First-principles data

Formula; Space group; Case; Method; Remark; Surface energy [J/m2]
V3Mo2Rh (110); P4/mmm; 4.3 Å thick; DFT (LDA); doubtful: it includes the strain energy of another functional's geometry; 3.01
Np (100); P4/nmm; 9.1 Å thick; PET-OMat-S (machine-learned potential); -; 1.49
URh2Ge2; P4/nmm; (100) surface, 6.2 Å film; r2SCAN+SOC; "not the ground state; doubtful: it includes the strain energy of another functional's geometry"; 1.40
Pu2Ni2Sn (100); P4/mbm; 3.5 Å thick; HISS; "not the ground state; doubtful: it includes the strain energy of another functional's geometry"; 1.02
NiAl5 (10-10); P-3m1; 4.9 Å thick; MS0; doubtful: it includes the strain energy of another functional's geometry; 1.04
ScZrIn (100); I4mm; 6.6 Å thick; MACE-MPA-0 (machine-learned potential); -; 1.31
HfFeIrGa (110); F-43m; 8.7 Å thick; DFT-PBEsol; -; 2.25
K2VCl3F; Immm; (010) surface, 12.2 Å film; DFT-HSE06; not the ground state; 0.27
BaCaZnBi2 (100); Cmc21; 7.1 Å thick; DFT (LDA); doubtful: it includes the strain energy of another functional's geometry; 0.82
V2Ru3Ge2 (11-20); R3m; 10.4 Å thick; PET-OMAD-S (machine-learned potential); -; 2.16
Mg8Pd2Sn3 (100); Cmmm; 13.0 Å thick; DFT-HSE06; doubtful: it includes the strain energy of another functional's geometry; 0.54
Hf2TiN3 (100); P21/m; 5.4 Å thick; DFT-r2SCAN; -; 2.70
ScPtAg (001); P4/nmm; 8.7 Å thick; HSEsol+SOC; doubtful: it includes the strain energy of another functional's geometry; 1.70
CaPd2SiP (100); I4mm; 8.2 Å thick; DFT-HSE06; doubtful: it includes the strain energy of another functional's geometry; 1.14
TaIrRh; P63/mmc; (10-10) surface, 11.4 Å film; DFT-HSE06; doubtful: it includes the strain energy of another functional's geometry; 2.56
Hf3PtAl3Ge2 (10-10); P-62m; 17.6 Å thick; DFT-HSE06; doubtful: it includes the strain energy of another functional's geometry; 1.33
RhAuGa3 (110); C2/m; 8.7 Å thick; DFT-HSE06; doubtful: it includes the strain energy of another functional's geometry; 0.79
YAl; Cmcm; (001) surface, 4.4 Å film; DFT (LDA); doubtful: it includes the strain energy of another functional's geometry; 1.36
Zr2TiIr2In3 (010); Amm2; 12.9 Å thick; MACE-MPA-0 (machine-learned potential); -; 1.56
Sc7Co2S2 (010); Imm2; 13.5 Å thick; r2SCAN+rVV10; -; 2.15
VNi (100); P4/nmm; 8.8 Å thick; r2SCAN+rVV10; -; 3.31
SrMgAu; Pnma; (001) surface, 8.9 Å film; SevenNet-0 (machine-learned potential); -; 0.41
CsNa2F3 (010); Immm; 6.9 Å thick; DFT-PBEsol; -; 0.29
MgNi3 (0001); P63/mmc; 8.2 Å thick; DFT-HSE06; doubtful: it includes the strain energy of another functional's geometry; 1.17
Ti3NiS6 (11-20); R-3; 8.6 Å thick; PET-OMat-S (machine-learned potential); -; 0.52
K2TeBr4I2 (001); C2/m; 6.4 Å thick; MACE-MPA-0 (machine-learned potential); -; 0.04
Hf2Zr3N4 (10-10); P-3m1; 5.6 Å thick; DFT-r2SCAN; -; 2.54
RbTlI2 (11-20); R3m; 14.7 Å thick; r2SCAN+SOC; doubtful: it includes the strain energy of another functional's geometry; 0.15
Ti5Ru3; P4/mmm; (110) surface, 8.6 Å film; DFT-HSE06; doubtful: it includes the strain energy of another functional's geometry; 2.47
CaNi2O5; Pmmn; (100) surface, 5.4 Å film; DFT-r2SCAN; -; 0.84
BeCdHgTe3 (010); Cm; 4.3 Å thick; DFT-PBEsol; -; 0.22
SrSnS2 (100); Pmn21; 4.1 Å thick; DFT-r2SCAN; doubtful: it includes the strain energy of another functional's geometry; 0.43